Relaxed structures from a DFT study of SiHCl2 adsorbed on Si-terminated TaSi2(10-12) precovered with 3.9 N(CH3)2 per nm²

They can include metastable forms and reference structures, such as a clean host or a free molecule. Learned potentials proposed many of the starting structures, and made any amorphous part.

A slab (C12Cl2H37N6Si61Ta27), relaxed in rev-vdW-DF2 with the first 45 atoms held:
145
Lattice="14.3049 0 0 -4.6427 10.6756 0 0 0 25" pbc="T T F"
Si 10.787 1.638 6
Si 6.519 2.264 6.038
Si -0.298 5.197 6
Si 9.74 5.822 6.038
Si 2.923 8.755 6
Si -1.344 9.381 6.038
Si 13.721 0.529 6.488
Si 2.636 4.087 6.488
Si 5.857 7.646 6.488
Ta 8.317 0.564 6.88
Si 4.068 1.101 6.86
Ta 11.538 4.123 6.88
Si 7.289 4.66 6.86
Ta 0.454 7.681 6.88
Si 10.509 8.218 6.86
Ta 0.257 3.004 7.31
Ta 3.478 6.563 7.31
Ta 6.698 10.121 7.31
Ta 1.67 0.107 7.74
Ta 4.891 3.665 7.74
Ta 8.112 7.224 7.74
Si 9.069 3.049 7.759
Si -2.015 6.607 7.759
Si 1.205 10.166 7.759
Si 12.182 1.921 8.132
Si 1.098 5.48 8.132
Si 4.319 9.038 8.132
Si 6.761 2.045 8.581
Si 2.493 2.671 8.62
Si 9.981 5.604 8.581
Si 5.714 6.229 8.62
Si -1.103 9.162 8.581
Si 8.935 9.788 8.62
Si 9.695 0.936 9.069
Si -1.389 4.494 9.069
Si 1.831 8.053 9.069
Si 0.042 1.508 9.442
Si 3.263 5.067 9.442
Si 6.483 8.625 9.442
Ta 4.291 0.971 9.461
Ta 7.512 4.53 9.461
Ta 10.733 8.088 9.461
Ta 10.536 3.411 9.891
Ta -0.548 6.97 9.891
Ta 2.672 10.528 9.891
Ta 11.965 0.526 10.304
Si 5.033 3.432 10.312
Ta 0.86 4.075 10.278
Si 8.279 7.009 10.322
Ta 4.093 7.642 10.286
Si -2.818 10.556 10.346
Si 8.17 2.314 10.699
Si 11.391 5.888 10.69
Si 0.309 9.427 10.698
Si 2.635 2.422 11.224
Si 12.765 3.089 11.157
Si 5.905 6.027 11.22
Si 1.704 6.637 11.152
Si 4.92 10.207 11.17
Si 9.114 9.55 11.299
Si 5.691 1.309 11.729
Si 8.875 4.933 11.725
Si -2.231 8.456 11.783
Ta 0.239 1.406 12.014
Ta 3.486 4.984 12.026
Ta 6.704 8.514 11.99
Si -0.666 5.384 12.111
Si 10.325 1.932 12.166
Si 2.506 9.025 12.199
Ta 6.515 3.815 12.372
Ta 3.309 0.22 12.511
Ta 9.783 7.326 12.45
Ta 7.942 0.837 12.844
Ta 11.147 4.428 12.838
Ta 0.078 7.954 12.773
Si 12.116 0.471 12.923
Si 1.158 3.885 12.901
Si 4.318 7.514 12.887
Si 4.14 2.742 13.088
Si 7.271 6.251 13.205
Si -3.697 9.885 13.233
Si 8.746 3.227 13.545
Si -2.053 6.658 13.551
Si 0.938 10.31 13.601
Si -1.178 2.93 13.787
Si 1.955 6.476 13.847
Si 5.188 9.851 13.79
N 10.002 8.655 14.493
H 7.953 9.242 14.502
N 6.718 0.405 14.824
N 9.857 3.938 14.817
H 5.881 2.364 14.987
Si 2.776 0.504 15.062
H 10.606 1.991 15.113
H 9.091 5.899 15.059
H -2.317 8.312 15.242
C 8.723 8.88 15.187
H 5.072 7.341 15.302
H 2.819 9.132 15.259
N 5.668 9.353 15.43
N -0.848 2.912 15.509
H -0.82 5.025 15.527
H 3.95 5.111 15.509
H 1.41 0.227 15.61
C 6.349 1.599 15.619
N 2.236 6.34 15.565
H 8.367 7.926 15.613
C -3.36 8.287 15.579
C 10.312 2.858 15.714
C 9.394 5.042 15.672
H 13.608 0.851 15.785
C 2.604 10.077 15.776
H 11.388 0.423 15.87
Cl 2.911 2.468 15.92
H 10.716 7.279 15.948
H 7.271 2.033 16.044
H 0.56 7.555 15.979
H 8.861 9.597 16.011
C 5.336 8.098 16.055
C -0.647 4.17 16.2
C 3.266 5.571 16.236
H 3.528 10.463 16.227
H 11.175 3.197 16.302
H 8.535 4.727 16.294
H 10.22 5.342 16.338
H 5.664 1.328 16.437
C -0.656 1.774 16.372
H 9.498 2.56 16.401
H -3.455 8.997 16.415
C 6.173 10.316 16.384
C 1.335 6.983 16.51
H 0.388 4.232 16.583
H 6.194 7.71 16.642
H 1.861 9.893 16.567
Cl -0.778 10.091 16.585
H 2.816 4.772 16.85
H 4.478 8.195 16.752
H 0.323 1.817 16.884
H 3.847 6.209 16.925
H 10.02 0.133 16.984
H -1.333 4.273 17.069
H 6.851 9.819 17.1
H 12.864 1.73 17.159
H 0.841 6.239 17.162
H 1.892 7.675 17.169

A slab (C12Cl2H37N6Si61Ta27), relaxed in rev-vdW-DF2 with the first 45 atoms held:
145
Lattice="14.3049 0 0 -4.6427 10.6756 0 0 0 25" pbc="T T F"
Si 10.787 1.638 6
Si 6.519 2.264 6.038
Si -0.298 5.197 6
Si 9.74 5.822 6.038
Si 2.923 8.755 6
Si -1.344 9.381 6.038
Si 13.721 0.529 6.488
Si 2.636 4.087 6.488
Si 5.857 7.646 6.488
Ta 8.317 0.564 6.88
Si 4.068 1.101 6.86
Ta 11.538 4.123 6.88
Si 7.289 4.66 6.86
Ta 0.454 7.681 6.88
Si 10.509 8.218 6.86
Ta 0.257 3.004 7.31
Ta 3.478 6.563 7.31
Ta 6.698 10.121 7.31
Ta 1.67 0.107 7.74
Ta 4.891 3.665 7.74
Ta 8.112 7.224 7.74
Si 9.069 3.049 7.759
Si -2.015 6.607 7.759
Si 1.205 10.166 7.759
Si 12.182 1.921 8.132
Si 1.098 5.48 8.132
Si 4.319 9.038 8.132
Si 6.761 2.045 8.581
Si 2.493 2.671 8.62
Si 9.981 5.604 8.581
Si 5.714 6.229 8.62
Si -1.103 9.162 8.581
Si 8.935 9.788 8.62
Si 9.695 0.936 9.069
Si -1.389 4.494 9.069
Si 1.831 8.053 9.069
Si 0.042 1.508 9.442
Si 3.263 5.067 9.442
Si 6.483 8.625 9.442
Ta 4.291 0.971 9.461
Ta 7.512 4.53 9.461
Ta 10.733 8.088 9.461
Ta 10.536 3.411 9.891
Ta -0.548 6.97 9.891
Ta 2.672 10.528 9.891
Ta 11.937 0.507 10.272
Ta 0.857 4.055 10.298
Si 8.263 6.993 10.281
Ta 4.091 7.64 10.315
Si -2.815 10.577 10.294
Si 5.062 3.431 10.373
Si 8.173 2.298 10.727
Si 11.406 5.864 10.694
Si 0.313 9.431 10.689
Si 12.765 3.029 11.105
Si 1.711 6.617 11.14
Si 2.798 2.478 11.153
Si 5.9 6.027 11.242
Si 9.126 9.6 11.216
Si 4.904 10.201 11.166
Si 8.895 4.872 11.715
Si -2.204 8.471 11.721
Si 5.643 1.386 11.807
Ta 0.315 1.403 12.012
Ta 3.481 4.932 12.049
Ta 6.771 8.573 11.974
Si -0.756 5.481 12.129
Si 2.444 9.012 12.131
Si 10.361 1.913 12.189
Ta 9.737 7.349 12.308
Ta 3.249 0.221 12.379
Ta 6.593 3.812 12.416
Ta 0.034 7.933 12.834
Si 12.212 0.379 12.882
Ta 7.953 0.78 12.895
Si 1.076 3.846 12.912
Ta 11.124 4.426 12.863
Si 4.417 7.778 12.931
Si 7.38 6.348 13.136
Si -3.886 9.818 13.309
Si 13.019 2.873 13.494
Si 1.7 6.157 13.518
Si 8.805 3.142 13.626
Si -2.345 6.784 13.559
Si 0.871 10.289 13.555
Si 2.6 2.235 13.793
Si 5.37 10.027 13.872
Si 4.59 5.615 14.25
H 6.053 6.323 14.38
N 9.915 4.013 14.836
N -1.154 7.438 14.828
H 2.857 8.668 14.851
N 2.059 10.662 14.897
Cl 5.811 3.822 14.954
H 8.861 5.853 15.002
N 10.004 9.79 15.024
H -0.554 5.407 15.101
H -1.886 9.407 15.167
H 0.215 1.197 15.286
H 10.916 2.189 15.279
H 10.312 7.732 15.309
H 6.65 7.907 15.44
N 2.444 2.392 15.529
H 5.63 1.677 15.572
H 1.37 4.206 15.573
C 9.354 5.112 15.644
C 2.48 9.404 15.567
N 5.678 9.768 15.585
H 13.021 0.317 15.7
C 14.132 0.272 15.732
C -0.676 6.327 15.687
H 8.663 8.262 15.658
C -1.41 8.588 15.713
C 9.721 8.556 15.731
C 10.604 3.11 15.784
H 3.575 0.661 15.87
C 6.313 0.925 15.961
H 0.293 6.6 16.139
H -0.451 8.945 16.122
H 1.625 8.958 16.107
H 9.308 0.839 16.152
C 1.663 3.387 16.241
H 11.499 3.616 16.184
H 10.173 5.612 16.19
Cl 3.731 6.085 16.167
C 6.258 8.592 16.202
H 3.266 9.62 16.297
C 3.037 1.43 16.437
H 7.199 1.43 16.379
H 8.617 4.725 16.371
H -1.409 6.135 16.493
C 9.952 0.067 16.589
H 9.929 2.861 16.623
H -2.054 8.293 16.561
H 0.741 2.939 16.669
H 0.132 0.233 16.794
H 5.806 0.382 16.779
H 5.502 8.046 16.798
H 9.976 8.662 16.803
H 7.081 8.875 16.886
H 10.846 0.555 17.03
H 2.261 0.931 17.05
H 3.746 1.923 17.13
H 2.246 3.822 17.071
H 4.764 10.263 17.427

A slab (C12Cl2H37N6Si61Ta27), relaxed in rev-vdW-DF2 with the first 45 atoms held:
145
Lattice="14.3049 0 0 -4.6427 10.6756 0 0 0 25" pbc="T T F"
Si 10.787 1.638 6
Si 6.519 2.264 6.038
Si -0.298 5.197 6
Si 9.74 5.822 6.038
Si 2.923 8.755 6
Si -1.344 9.381 6.038
Si 13.721 0.529 6.488
Si 2.636 4.087 6.488
Si 5.857 7.646 6.488
Ta 8.317 0.564 6.88
Si 4.068 1.101 6.86
Ta 11.538 4.123 6.88
Si 7.289 4.66 6.86
Ta 0.454 7.681 6.88
Si 10.509 8.218 6.86
Ta 0.257 3.004 7.31
Ta 3.478 6.563 7.31
Ta 6.698 10.121 7.31
Ta 1.67 0.107 7.74
Ta 4.891 3.665 7.74
Ta 8.112 7.224 7.74
Si 9.069 3.049 7.759
Si -2.015 6.607 7.759
Si 1.205 10.166 7.759
Si 12.182 1.921 8.132
Si 1.098 5.48 8.132
Si 4.319 9.038 8.132
Si 6.761 2.045 8.581
Si 2.493 2.671 8.62
Si 9.981 5.604 8.581
Si 5.714 6.229 8.62
Si -1.103 9.162 8.581
Si 8.935 9.788 8.62
Si 9.695 0.936 9.069
Si -1.389 4.494 9.069
Si 1.831 8.053 9.069
Si 0.042 1.508 9.442
Si 3.263 5.067 9.442
Si 6.483 8.625 9.442
Ta 4.291 0.971 9.461
Ta 7.512 4.53 9.461
Ta 10.733 8.088 9.461
Ta 10.536 3.411 9.891
Ta -0.548 6.97 9.891
Ta 2.672 10.528 9.891
Ta 11.967 0.524 10.294
Si 5.032 3.429 10.303
Ta 0.863 4.074 10.284
Si 8.296 7.02 10.34
Ta 4.088 7.627 10.272
Si -2.809 10.561 10.346
Si 8.179 2.308 10.685
Si 11.388 5.89 10.689
Si 0.307 9.427 10.69
Si 1.713 6.637 11.143
Si 4.908 10.174 11.111
Si 2.648 2.425 11.245
Si 12.768 3.087 11.15
Si 5.889 6.035 11.279
Si 9.12 9.548 11.3
Si 5.67 1.304 11.72
Si 8.901 4.915 11.72
Si -2.248 8.458 11.784
Ta 0.246 1.403 12.013
Ta 3.484 4.979 12.044
Ta 6.704 8.517 11.979
Si -0.672 5.388 12.1
Si 10.34 1.921 12.154
Si 2.518 9.019 12.2
Ta 6.525 3.783 12.335
Ta 3.311 0.223 12.525
Ta 9.778 7.33 12.478
Ta 7.915 0.855 12.842
Ta 11.16 4.406 12.833
Ta 0.061 7.951 12.75
Si 12.165 0.493 12.901
Si 1.142 3.882 12.91
Si 4.321 7.462 12.888
Si 4.175 2.746 13.107
Si -3.685 9.89 13.247
Si 7.198 6.327 13.386
Si 8.755 3.232 13.537
Si -2.065 6.664 13.534
Si 5.203 9.995 13.492
Si 0.939 10.274 13.607
Si -1.145 2.947 13.785
Si 1.809 6.373 13.831
N 10.031 8.689 14.53
H 7.988 9.274 14.582
N 6.758 0.356 14.818
N 9.944 3.828 14.813
H 5.834 2.259 15.047
Si 2.785 0.542 15.082
H 10.602 1.808 15.076
N 6.679 6.24 15.085
H 9.279 5.815 15.152
H -2.281 8.316 15.243
H 2.915 9.086 15.19
H 7.113 4.2 15.341
C 8.763 8.891 15.253
H 6.295 8.304 15.354
N -0.874 2.855 15.513
H 1.417 0.261 15.624
C 6.378 1.52 15.647
H -0.841 4.96 15.617
N 1.969 6.326 15.568
C -3.317 8.315 15.601
H 13.459 0.785 15.683
C 10.336 2.688 15.678
C 9.712 4.975 15.707
H 3.628 5.064 15.682
H 4.908 7.266 15.684
H 8.44 7.92 15.656
C 2.723 10.026 15.725
H 5.449 4.62 15.759
C 6.49 4.983 15.793
C 6.009 7.332 15.772
H 0.33 7.634 15.809
H 7.299 1.995 16.028
Cl 2.904 2.494 15.974
H 10.743 7.317 15.988
H 10.68 5.281 16.133
H 8.901 9.585 16.099
H 3.678 10.419 16.112
C 13.527 1.669 16.323
H 11.202 2.979 16.283
C -0.698 4.081 16.265
C 2.952 5.611 16.347
H 9.501 2.423 16.353
C 1.04 7.056 16.416
H -3.384 9.036 16.431
H 5.751 1.21 16.495
H 9.039 4.698 16.538
H 2.038 9.832 16.565
Cl -0.758 10.128 16.604
H 0.32 4.128 16.694
H 6.267 7.32 16.849
H 0.178 1.63 16.877
H 6.774 5.096 16.857
H 2.473 4.885 17.029
H 3.541 6.306 16.976
H 12.705 1.619 17.071
H -1.42 4.15 17.107
H 0.468 6.367 17.067
H 1.584 7.754 17.078

A slab (C12Cl2H37N6Si61Ta27), relaxed in rev-vdW-DF2 with the first 45 atoms held:
145
Lattice="14.3049 0 0 -4.6427 10.6756 0 0 0 25" pbc="T T F"
Si 10.787 1.638 6
Si 6.519 2.264 6.038
Si -0.298 5.197 6
Si 9.74 5.822 6.038
Si 2.923 8.755 6
Si -1.344 9.381 6.038
Si 13.721 0.529 6.488
Si 2.636 4.087 6.488
Si 5.857 7.646 6.488
Ta 8.317 0.564 6.88
Si 4.068 1.101 6.86
Ta 11.538 4.123 6.88
Si 7.289 4.66 6.86
Ta 0.454 7.681 6.88
Si 10.509 8.218 6.86
Ta 0.257 3.004 7.31
Ta 3.478 6.563 7.31
Ta 6.698 10.121 7.31
Ta 1.67 0.107 7.74
Ta 4.891 3.665 7.74
Ta 8.112 7.224 7.74
Si 9.069 3.049 7.759
Si -2.015 6.607 7.759
Si 1.205 10.166 7.759
Si 12.182 1.921 8.132
Si 1.098 5.48 8.132
Si 4.319 9.038 8.132
Si 6.761 2.045 8.581
Si 2.493 2.671 8.62
Si 9.981 5.604 8.581
Si 5.714 6.229 8.62
Si -1.103 9.162 8.581
Si 8.935 9.788 8.62
Si 9.695 0.936 9.069
Si -1.389 4.494 9.069
Si 1.831 8.053 9.069
Si 0.042 1.508 9.442
Si 3.263 5.067 9.442
Si 6.483 8.625 9.442
Ta 4.291 0.971 9.461
Ta 7.512 4.53 9.461
Ta 10.733 8.088 9.461
Ta 10.536 3.411 9.891
Ta -0.548 6.97 9.891
Ta 2.672 10.528 9.891
Ta 11.939 0.505 10.274
Ta 0.854 4.046 10.302
Si 8.274 7.008 10.343
Ta 4.087 7.645 10.32
Si -2.837 10.546 10.287
Si 5.071 3.452 10.385
Si 8.169 2.329 10.699
Si 11.386 5.872 10.7
Si 0.305 9.422 10.69
Si 2.764 2.47 11.121
Si 4.889 10.211 11.148
Si 12.788 3.047 11.157
Si 1.717 6.614 11.156
Si 9.141 9.563 11.22
Si 5.902 6.047 11.295
Si 5.671 1.362 11.728
Si -2.208 8.434 11.717
Si 8.854 4.917 11.802
Ta 6.744 8.565 11.949
Ta 0.317 1.399 12.041
Si 10.367 1.854 12.11
Ta 3.476 4.9 12.075
Si -0.748 5.469 12.121
Si 2.427 9.014 12.127
Ta 3.246 0.217 12.358
Ta 6.6 3.804 12.461
Ta 9.765 7.353 12.481
Ta 11.162 4.361 12.766
Ta 0.04 7.934 12.843
Si 12.206 0.363 12.868
Ta 7.932 0.838 12.86
Si 1.013 3.824 12.937
Si 4.402 7.858 12.969
Si -3.719 9.784 13.16
Si 7.427 6.465 13.351
Si 1.67 6.112 13.527
Si 0.833 10.295 13.544
Si 8.977 3.128 13.602
Si -2.291 6.69 13.581
Si 2.777 2.357 13.71
Si 12.857 2.688 13.82
Si 5.373 10.106 13.835
Si 4.555 5.73 14.248
H 6.038 6.463 14.407
N 8.756 6.891 14.608
N 6.681 0.097 14.831
N -1.161 7.407 14.847
H 7.951 8.86 14.802
H 2.903 8.806 14.926
Cl 5.963 3.982 14.962
H 9.553 4.974 15.1
H -2.088 9.302 15.078
H -0.409 5.442 15.199
H 0.01 0.641 15.336
H 5.515 1.768 15.403
C 8.527 8.127 15.383
N 13.044 2.312 15.523
N 2.646 2.401 15.453
H 1.802 4.327 15.615
C 9.293 5.923 15.58
H 9.501 8.577 15.643
C 2.484 9.574 15.584
N 5.605 10.105 15.584
H 3.533 0.517 15.673
H 10.097 1.539 15.655
C -1.626 8.52 15.691
C 6.253 1.091 15.833
C -0.605 6.372 15.75
H 5.811 8.035 15.913
H 11.918 4.005 16.046
H 10.209 6.332 16.046
C 13.639 1.107 16.069
H 1.631 9.136 16.135
H 7.114 1.676 16.189
C 2.018 3.449 16.236
Cl 3.805 6.19 16.202
H 0.337 6.732 16.197
H -0.764 8.954 16.227
C 10.079 0.667 16.324
C 2.993 1.259 16.274
H 7.99 7.885 16.312
H 3.243 9.879 16.312
H 12.873 0.358 16.35
H 8.548 5.731 16.376
H -2.361 8.166 16.439
C 12.477 3.191 16.532
C 5.676 8.966 16.473
H -1.328 6.155 16.558
H 5.794 0.577 16.695
H 2.093 0.771 16.698
H 1.067 3.098 16.675
H 9.127 0.689 16.896
H -0.078 1.338 16.977
H 10.893 0.772 17.063
H 3.636 1.567 17.121
H 2.679 3.772 17.058
H 4.756 8.858 17.079
H 11.782 2.651 17.199
H -1.038 3.636 17.17
H 6.514 9.082 17.189

A slab (C12H36N6Si60Ta27), relaxed in rev-vdW-DF2 with the first 45 atoms held:
141
Lattice="14.3049 0 0 -4.6427 10.6756 0 0 0 25" pbc="T T F"
Si 10.787 1.638 6
Si 6.519 2.264 6.038
Si -0.298 5.197 6
Si 9.74 5.822 6.038
Si 2.923 8.755 6
Si -1.344 9.381 6.038
Si 13.721 0.529 6.488
Si 2.636 4.087 6.488
Si 5.857 7.646 6.488
Ta 8.317 0.564 6.88
Si 4.068 1.101 6.86
Ta 11.538 4.123 6.88
Si 7.289 4.66 6.86
Ta 0.454 7.681 6.88
Si 10.509 8.218 6.86
Ta 0.257 3.004 7.31
Ta 3.478 6.563 7.31
Ta 6.698 10.121 7.31
Ta 1.67 0.107 7.74
Ta 4.891 3.665 7.74
Ta 8.112 7.224 7.74
Si 9.069 3.049 7.759
Si -2.015 6.607 7.759
Si 1.205 10.166 7.759
Si 12.182 1.921 8.132
Si 1.098 5.48 8.132
Si 4.319 9.038 8.132
Si 6.761 2.045 8.581
Si 2.493 2.671 8.62
Si 9.981 5.604 8.581
Si 5.714 6.229 8.62
Si -1.103 9.162 8.581
Si 8.935 9.788 8.62
Si 9.695 0.936 9.069
Si -1.389 4.494 9.069
Si 1.831 8.053 9.069
Si 0.042 1.508 9.442
Si 3.263 5.067 9.442
Si 6.483 8.625 9.442
Ta 4.291 0.971 9.461
Ta 7.512 4.53 9.461
Ta 10.733 8.088 9.461
Ta 10.536 3.411 9.891
Ta -0.548 6.97 9.891
Ta 2.672 10.528 9.891
Ta 11.962 0.522 10.301
Si 5.04 3.439 10.302
Ta 0.862 4.079 10.28
Si 8.282 7.007 10.331
Ta 4.093 7.643 10.289
Si -2.815 10.553 10.317
Si 8.169 2.314 10.71
Si 11.389 5.884 10.703
Si 0.316 9.431 10.694
Si 2.681 2.465 11.227
Si 12.767 3.09 11.161
Si 5.911 6.033 11.217
Si 1.708 6.636 11.162
Si 4.913 10.209 11.183
Si 9.109 9.557 11.306
Si 5.667 1.363 11.746
Si 8.883 4.937 11.735
Si -2.228 8.459 11.789
Ta 0.264 1.425 12
Ta 3.507 4.973 12.019
Ta 6.706 8.521 11.994
Si -0.678 5.402 12.117
Si 10.326 1.922 12.184
Si 2.497 9.029 12.198
Ta 3.309 0.246 12.388
Ta 6.505 3.825 12.369
Ta 9.794 7.337 12.454
Ta 0.075 7.953 12.775
Si 12.132 0.417 12.912
Ta 7.933 0.839 12.865
Si 1.149 3.909 12.897
Ta 11.157 4.415 12.859
Si 4.307 7.487 12.89
Si 4.073 2.681 13.197
Si 7.266 6.256 13.211
Si -3.695 9.912 13.185
Si 8.734 3.234 13.564
Si -2.057 6.669 13.594
Si 0.894 10.32 13.57
Si -1.228 2.839 13.777
Si 1.883 6.358 13.827
Si 5.121 9.779 13.8
N 10.078 8.787 14.546
H 7.966 9.082 14.587
N 6.656 0.366 14.841
N 9.861 3.959 14.826
H 5.86 2.333 15.035
H 9.119 5.939 15.024
H 10.553 1.993 15.155
H 3.917 4.851 15.238
H -2.173 8.702 15.166
H 2.727 9.07 15.224
H 0.304 0.871 15.279
H 5.076 7.267 15.308
C 8.808 8.953 15.271
N 5.613 9.3 15.444
N -0.753 2.675 15.47
N 2.243 6.098 15.522
C -3.182 8.669 15.594
C 6.214 1.508 15.665
C 10.277 2.875 15.74
C 9.451 5.106 15.655
H 1.316 2.246 15.763
C 2.47 9.987 15.771
H 11.371 0.365 15.869
C 0.311 1.783 15.888
H -1.49 4.613 15.887
H 8.619 8.048 15.877
C 3.242 5.182 16.04
H 8.859 9.818 15.955
H 0.69 7.381 16.122
H -3.302 7.723 16.146
C 5.333 8.024 16.065
H 0.247 4.396 16.189
H 7.071 1.872 16.259
H 11.14 3.189 16.342
C -0.739 3.899 16.26
H 8.628 4.823 16.339
H 10.316 5.44 16.254
H -3.284 9.509 16.307
H 3.356 10.339 16.322
H 5.402 1.205 16.352
H 9.444 2.608 16.418
C 6.121 10.281 16.384
H 2.776 4.28 16.488
H 1.668 9.753 16.495
C 1.481 6.759 16.568
H 6.217 7.658 16.625
H 3.848 5.669 16.828
H 4.486 8.08 16.781
H 9.965 0.13 16.951
H 0.19 1.507 16.953
H 6.769 9.785 17.128
H 1.005 6.026 17.247
H 2.136 7.401 17.189
H -0.94 3.682 17.327
